DFT results

1. CaPd2Sn [Fm-3m]: r2SCAN formation energy from the elements -0.7 eV atom⁻¹
2. Ni<sub>9</sub>Pt<sub>2</sub>Sb [P-3m1]: r2SCAN formation energy from the elements -0.1 eV atom⁻¹
3. divanadium carbide (V<sub>2</sub>C) [P-3m1]: PBEsol formation energy from the elements -0.5 eV atom⁻¹; vs experiment: V2C (phase not stated): formation enthalpy -147.5 kJ/mol (298 K)
4. ordered Hf<sub>0.5</sub>Ti<sub>0.5</sub>NbC<sub>2</sub> [P2/m]: r2SCAN formation energy from the elements -0.8 eV atom⁻¹
5. Nb<sub>2</sub>SiSe<sub>2</sub> [P6<sub>3</sub>/mmc]: r2SCAN formation energy from the elements -0.7 eV atom⁻¹
6. Cu2 Hg1 Sn1 Te4 [#63]: r2SCAN+rVV10 formation energy from the elements -0.1 eV atom⁻¹
7. Ge<sub>2</sub>AsTe<sub>3</sub>I [R-3m]: r2SCAN+D4 formation energy from the elements -0.1 eV atom⁻¹
8. Li<sub>2</sub>CuPO<sub>4</sub> [Pmn2<sub>1</sub>]: r2SCAN formation energy from the elements -2.1 eV atom⁻¹
9. CoScO<sub>3</sub> [Ibca]: r2SCAN formation energy from the elements -2.4 eV atom⁻¹
10. HfNiSb [F-43m]: r2SCAN formation energy from the elements -0.6 eV atom⁻¹
11. V5Pd25Te8 [I4/m]: PBEsol formation energy from the elements -0.3 eV atom⁻¹
12. Hf<sub>3</sub>Zr<sub>2</sub>N<sub>4</sub> [C2/m]: r2SCAN formation energy from the elements -1.7 eV atom⁻¹